Simulation summary

Crystal, Symmetry, Method, Result
orthorhombic La3CeO4Se3, Amm2, DFT-r2SCAN, shortest La–O bond length 2.35 Å; shortest Ce–O bond length 2.36 Å; nearest-neighbour Se–Se distance 2.49 Å
monoclinic Pd2Ag4Au3, C2/m, DFT-r2SCAN, Pd 4d projected DOS at the Fermi level (states/eV per Pd atom) 0.28; Ag 4d projected DOS at the Fermi level (states/eV per Ag atom) 0.044; Au 5d projected DOS at the Fermi level (states/eV per Au atom) 0.074
cubic Rh2ZnGe, Fm-3m, DFT-r2SCAN, Rh 4d projected DOS at the Fermi level (states/eV per Rh atom) 0.43; Zn 3d projected DOS at the Fermi level (states/eV per Zn atom) 0.008; Ge 4s projected DOS at the Fermi level (states/eV per Ge atom) 0.094; Ge 4p projected DOS at the Fermi level (states/eV per Ge atom) 0.24
orthorhombic La5BiSb4, Immm, r²SCAN+rVV10, ratio of absorption cross-section to particle volume for a small sphere suspended in water at wavelengths of 400 to 700 nm 11 μm²/μm³; ratio of absorption cross-section to particle volume for a small sphere suspended in water at wavelengths of 700 to 1350 nm 4.8 μm²/μm³